Simulation summary

Formula  Space group  Theory  Volume [Å³ per atom]
MgHgCd₂Se₄  No. 121  DFT (r2SCAN)  28.3
Co₂GaGe₂  No. 164  DFT (r2SCAN)  13.4